DFT results

## InP (indium(III) phosphide), P_{In} center, charge 0, C3v symmetry
PBEsol at r2SCAN's lattice results
mean P–P distance (defect P to 3 neighbours, 64-site cell, 1 k-point): 2.271 angstrom